Computed values

RuTa<sub>3</sub> (Pm-3n, No. 223) by r2SCAN => volume-specific absorption cross-section σ<sub>abs</sub>/V of a small sphere in H₂O (400–700 nm) 8.1 μm²/μm³, volume-specific absorption cross-section σ<sub>abs</sub>/V of a small sphere in H₂O (700–1350 nm) 3.4 μm²/μm³
A15 Mo3Ga (Pm-3n) by r2SCAN => volume-specific absorption cross-section σ<sub>abs</sub>/V of a small sphere in H₂O (400–700 nm) 8.8 μm²/μm³, volume-specific absorption cross-section σ<sub>abs</sub>/V of a small sphere in H₂O (700–1350 nm) 3.3 μm²/μm³
Pd<sub>12</sub>Hf<sub>3</sub>Mg (P4/mmm, No. 123) by r2SCAN => volume-specific absorption cross-section σ<sub>abs</sub>/V of a small sphere in H₂O (400–700 nm) 8.0 μm²/μm³, volume-specific absorption cross-section σ<sub>abs</sub>/V of a small sphere in H₂O (700–1350 nm) 2.7 μm²/μm³
hexagonal SnMn<sub>3</sub> (P6<sub>3</sub>/mmc, No. 194) by r2SCAN => volume-specific absorption cross-section σ<sub>abs</sub>/V of a small sphere in H₂O (400–700 nm) 17 μm²/μm³, volume-specific absorption cross-section σ<sub>abs</sub>/V of a small sphere in H₂O (700–1350 nm) 5.6 μm²/μm³
InAg<sub>2</sub>Ca<sub>2</sub> (P4/mbm, No. 127) by r2SCAN => volume-specific absorption cross-section σ<sub>abs</sub>/V of a small sphere in H₂O (400–700 nm) 33 μm²/μm³, volume-specific absorption cross-section σ<sub>abs</sub>/V of a small sphere in H₂O (700–1350 nm) 5.3 μm²/μm³
Ga<sub>2</sub>Zn<sub>4</sub>Ti<sub>3</sub> (C2/m, No. 12) by r2SCAN => volume-specific absorption cross-section σ<sub>abs</sub>/V of a small sphere in H₂O (400–700 nm) 14 μm²/μm³, volume-specific absorption cross-section σ<sub>abs</sub>/V of a small sphere in H₂O (700–1350 nm) 5.5 μm²/μm³
Sc<sub>8</sub>As<sub>4</sub>PS<sub>3</sub> (R-3m, No. 166) by r2SCAN => volume-specific absorption cross-section σ<sub>abs</sub>/V of a small sphere in H₂O (400–700 nm) 13 μm²/μm³, volume-specific absorption cross-section σ<sub>abs</sub>/V of a small sphere in H₂O (700–1350 nm) 15 μm²/μm³
Sn<sub>3</sub>ZnBa<sub>2</sub> (Pmm2, No. 25) by r2SCAN => volume-specific absorption cross-section σ<sub>abs</sub>/V of a small sphere in H₂O (400–700 nm) 14 μm²/μm³, volume-specific absorption cross-section σ<sub>abs</sub>/V of a small sphere in H₂O (700–1350 nm) 7.7 μm²/μm³
Au<sub>2</sub>Pt<sub>7</sub>Sr<sub>3</sub> (R-3m, No. 166) by r2SCAN => volume-specific absorption cross-section σ<sub>abs</sub>/V of a small sphere in H₂O (400–700 nm) 18 μm²/μm³, volume-specific absorption cross-section σ<sub>abs</sub>/V of a small sphere in H₂O (700–1350 nm) 4.1 μm²/μm³
Hf2PdAl (P4/nmm) by r2SCAN => volume-specific absorption cross-section σ<sub>abs</sub>/V of a small sphere in H₂O (400–700 nm) 17 μm²/μm³, volume-specific absorption cross-section σ<sub>abs</sub>/V of a small sphere in H₂O (700–1350 nm) 5.7 μm²/μm³
Ga<sub>4</sub>PtRhSr<sub>2</sub> (Amm2, No. 38) by r2SCAN => volume-specific absorption cross-section σ<sub>abs</sub>/V of a small sphere in H₂O (400–700 nm) 27 μm²/μm³, volume-specific absorption cross-section σ<sub>abs</sub>/V of a small sphere in H₂O (700–1350 nm) 5.7 μm²/μm³
Ru<sub>3</sub>BaGe<sub>6</sub> (Cmcm, No. 63) by r2SCAN => volume-specific absorption cross-section σ<sub>abs</sub>/V of a small sphere in H₂O (400–700 nm) 10 μm²/μm³, volume-specific absorption cross-section σ<sub>abs</sub>/V of a small sphere in H₂O (700–1350 nm) 5.6 μm²/μm³